Computed values

1. bare tungsten(110), reaction [CH2O]* + Hf(NEtMe)4 → NEtMe* + [CH2O]Hf(NEtMe)3* (Hf(NEtMe)4 = tetrakis(ethylmethylamido)hafnium) at a full inhibitor layer of trimethoxy(propyl)silane (bound by Si(nPr)(OMe)3 → SiC5H13O2* + CH2O* + ½ H2; 2.0 per nm²), 1.48 nm² cell: optB88-vdW//r2SCAN+rVV10 (remark: not checked against measurements; other bonds change too) energy of the transition state with respect to the separated reactants 1.18 eV, activation barrier from the adsorbed state 2.44 eV, final-state energy with products adsorbed, relative to reactants at infinite separation 0.09 eV
2. non-crystalline HfO2 with 6.7 surface OH groups per square nanometer, reaction O-H* + Hf(NMe2)4 → O-Hf(NMe2)3* + HNMe2 (Hf(NMe2)4 = tetrakis(dimethylamido)hafnium) at a full inhibitor layer of (dimethylamino)trimethylsilane (bound by SiMe3(NMe2) + H* → SiC3H9* + C2H7N; 2.5 per nm²), less one molecule per cell,, 1.19 nm² cell: optB88-vdW//r2SCAN+rVV10 (remark: not checked against measurements; from a constrained structure, not a true saddle; one patch of a glass that a learned potential made) energy of the transition state with respect to the separated reactants -1.10 eV, inhibitor-induced shift in transition-state energy (inhibited minus uninhibited surface, each at its best site) 0.91 eV
3. bare ruthenium(0001), reaction HfCp(OMe)3 → C8H13HfO3* + H* (by C-H scission; HfCp(OMe)3 = (cyclopentadienyl)trimethoxohafnium) at a full inhibitor layer of bis(dimethylamino)dimethylsilane (bound by SiMe2(NMe2)2 → SiC6H17N2* + ½ H2; 1.9 per nm²), less one molecule per cell,, 1.57 nm² cell: optB88-vdW//r2SCAN+rVV10 (remark: not checked against measurements) energy of the transition state with respect to the separated reactants -0.62 eV, activation barrier from the adsorbed state 0.71 eV, inhibitor-induced shift in transition-state energy (inhibited minus uninhibited surface, each at its best site) 1.20 eV, final-state energy with products adsorbed, relative to reactants at infinite separation -1.22 eV
4. amorphous SiO2 with 4.1 OH per nm², reaction O-[C6H15Si]* + Hf(NMe2)4 → O-Hf(NMe2)3* + [C6H15Si]NMe2 (Hf(NMe2)4 = tetrakis(dimethylamido)hafnium) at a full inhibitor layer of butyl(dimethylamino)dimethylsilane (bound by SiMe2(nBu)(NMe2) + H* → SiC6H15* + C2H7N; 2.1 per nm²), less one molecule per cell,, 1.45 nm² cell: ωB97M-V//r2SCAN+rVV10 (remark: not checked against measurements; an unconfirmed saddle; one patch of a glass that a learned potential made; the slab has a lower form) energy of the transition state with respect to the separated reactants 0.59 eV, activation barrier from the adsorbed state 1.74 eV
5. non-crystalline Al2O3 with 7.2 surface OH groups per square nanometer, reaction W(CO)6 → W(CO)5* + CO, 1.11 nm² cell: optB88-vdW//r2SCAN+rVV10 (remark: r2SCAN+rVV10 missed its lab check on barriers; one patch of a glass that a learned potential made; other bonds change too; the slab has a lower form) energy of the transition state with respect to the separated reactants 0.39 eV
6. bare Pt(111), reaction [C4H9S]* + Hf(NMe2)4 → NMe2* + [C4H9S]Hf(NMe2)3 (Hf(NMe2)4 = tetrakis(dimethylamido)hafnium) at a full inhibitor layer of butanethiol (bound by BuSH → C4H9S* + ½ H2; 5.4 per nm²), 1.67 nm² cell: optB88-vdW//r2SCAN+rVV10 (remark: not checked against measurements; a surface atom is drawn up, over an unknown barrier; an inhibitor lifts off the surface, over an unknown barrier; from a constrained structure, not a true saddle) energy of the transition state with respect to the separated reactants 2.63 eV, activation barrier from the adsorbed state 3.44 eV
7. bare molybdenum(110), reaction GaMe3 → C3H8Ga* + H* (by C-H scission; GaMe3 = trimethylgallium) at a full inhibitor layer of butanethiol (bound by BuSH → C4H9S* + ½ H2; 5.9 per nm²), 1.54 nm² cell: rev-vdW-DF2//r2SCAN+rVV10 (remark: not checked against measurements; an unconfirmed saddle) energy of the transition state with respect to the separated reactants 2.20 eV, activation barrier from the adsorbed state 2.55 eV, inhibitor-induced shift in transition-state energy (inhibited minus uninhibited surface, each at its best site) 3.40 eV
8. β-Si3N4(0001) with 6.0 OH and 6.0 NH per nm², reaction O-H* + Ru(EtCp)2 → O-Ru(EtCp)* + EtCpH (Ru(EtCp)2 = bis(ethylcyclopentadienyl)ruthenium) at a full inhibitor layer of bis(dimethylamino)dimethylsilane (bound by SiMe2(NMe2)2 + H* → SiC4H12N* + C2H7N; 2.0 per nm²), 1.50 nm² cell: optB88-vdW//r2SCAN+rVV10 (remark: not checked against measurements; from a constrained structure, not a true saddle; the slab has a lower form) energy of the transition state with respect to the separated reactants 3.29 eV, activation barrier from the adsorbed state 4.09 eV, inhibitor-induced shift in transition-state energy (inhibited minus uninhibited surface, each at its best site) 2.77 eV
9. bare Cu(111), reaction [C2H3O2]* + HfCl4 → Cl* + [C2H3O2]HfCl3* at a full inhibitor layer of acetic acid (bound by AcOH → C2H3O2* + ½ H2; 6.7 per nm²), less one molecule per cell,, 1.48 nm² cell: r2SCAN+rVV10 (remark: not checked against measurements; a higher saddle may lie on the way; from a constrained structure, not a true saddle) energy of the transition state with respect to the separated reactants -1.74 eV, activation barrier from the adsorbed state 0.54 eV
10. TiN (100), bare, reaction [C4H9S]* + Zr(NMe2)4 → NMe2* + [C4H9S]Zr(NMe2)3 (Zr(NMe2)4 = tetrakis(dimethylamido)zirconium) at a full inhibitor layer of butanethiol (bound by BuSH → C4H9S* + ½ H2; 5.6 per nm²), 1.78 nm² cell: rev-vdW-DF2//r2SCAN+rVV10 (remark: not checked against measurements; from a constrained structure, not a true saddle; the reference layer relaxed to a lower form) energy of the transition state with respect to the separated reactants 6.25 eV, activation barrier from the adsorbed state 6.73 eV